First-principles data

Formula  Symmetry  Functional  Remark  Result
KMnFeCl6  P312, trigonal  r²SCAN+U+rVV10 shifted to the HSE06 gap  -  calculated offset of the absorption onset above the band gap 0.04 eV; energy at which direct absorption first reaches 10 per micrometre 2.42 eV; α at 589 nm (direct transitions only) 0.00 per μm; theoretical maximum power conversion efficiency of a 0.5 μm thick solar cell from direct absorption 12.0 %
Pr2RhNpO8  P-1, triclinic  r²SCAN shifted to the HSE06 gap  4f levels left out  calculated offset of the absorption onset above the band gap 0.05 eV; energy at which direct absorption first reaches 10 per micrometre 3.01 eV; α at 589 nm (direct transitions only) 1.6 per μm; theoretical maximum power conversion efficiency of a 0.5 μm thick solar cell from direct absorption 23.1 %
Ca2Ir3O8  C2/m  r²SCAN shifted to the HSE06 gap  -  calculated offset of the absorption onset above the band gap 0.06 eV; energy at which direct absorption first reaches 10 per micrometre 1.51 eV; theoretical maximum power conversion efficiency of a 0.5 μm thick solar cell from direct absorption 30.0 %
Ba2CeCu2Se5  C2/m, monoclinic  r²SCAN+rVV10 shifted to the HSE06 gap  -  calculated offset of the absorption onset above the band gap 0.23 eV; energy at which direct absorption first reaches 10 per micrometre 1.80 eV; α at 589 nm (direct transitions only) 17 per μm; theoretical maximum power conversion efficiency of a 0.5 μm thick solar cell from direct absorption 25.6 %
CePaMoO6  P-31c  r²SCAN+U shifted to the HSE06 gap  -  calculated offset of the absorption onset above the band gap 0.14 eV; energy at which direct absorption first reaches 10 per micrometre 1.59 eV; α at 589 nm (direct transitions only) 35 per μm; theoretical maximum power conversion efficiency of a 0.5 μm thick solar cell from direct absorption 24.7 %
SrZnPH  P4/nmm, tetragonal  r²SCAN shifted to the HSE06 gap  -  calculated offset of the absorption onset above the band gap 1.28 eV; energy at which direct absorption first reaches 10 per micrometre 3.46 eV; α at 589 nm (direct transitions only) 0.19 per μm; theoretical maximum power conversion efficiency of a 0.5 μm thick solar cell from direct absorption 7.2 %
NaBaSb  P-62m, hexagonal  r²SCAN+rVV10 shifted to the HSE06 gap  -  calculated offset of the absorption onset above the band gap 0.09 eV; energy at which direct absorption first reaches 10 per micrometre 2.15 eV; α at 589 nm (direct transitions only) 8.7 per μm; theoretical maximum power conversion efficiency of a 0.5 μm thick solar cell from direct absorption 29.8 %
wurtz-stannite Ag2CdSiS4  -  r²SCAN shifted to the HSE06 gap  -  calculated offset of the absorption onset above the band gap 0.44 eV; energy at which direct absorption first reaches 10 per micrometre 3.93 eV; α at 589 nm (direct transitions only) 0.00 per μm; theoretical maximum power conversion efficiency of a 0.5 μm thick solar cell from direct absorption 10.3 %
SrCaSn  Pnma, orthorhombic  r²SCAN shifted to the HSE06 gap  -  calculated offset of the absorption onset above the band gap 0.24 eV; energy at which direct absorption first reaches 10 per micrometre 1.55 eV; α at 589 nm (direct transitions only) 65 per μm; theoretical maximum power conversion efficiency of a 0.5 μm thick solar cell from direct absorption 18.6 %
Sm3SbO3  C2/m  r²SCAN shifted to the HSE06 gap  4f levels left out  calculated offset of the absorption onset above the band gap 0.53 eV; energy at which direct absorption first reaches 10 per micrometre 1.67 eV; α at 589 nm (direct transitions only) 14 per μm; theoretical maximum power conversion efficiency of a 0.5 μm thick solar cell from direct absorption 18.7 %
Mn2O3  R-3  r²SCAN+U shifted to the HSE06 gap  -  calculated offset of the absorption onset above the band gap 0.01 eV; energy at which direct absorption first reaches 10 per micrometre 2.49 eV; α at 589 nm (direct transitions only) 0.00 per μm; theoretical maximum power conversion efficiency of a 0.5 μm thick solar cell from direct absorption 15.4 %
3R-niobium disulphide  -  r²SCAN+rVV10 shifted to the HSE06 gap  -  calculated offset of the absorption onset above the band gap 0.14 eV; energy at which direct absorption first reaches 10 per micrometre 0.73 eV; α at 589 nm (direct transitions only) 13 per μm; theoretical maximum power conversion efficiency of a 0.5 μm thick solar cell from direct absorption 15.0 %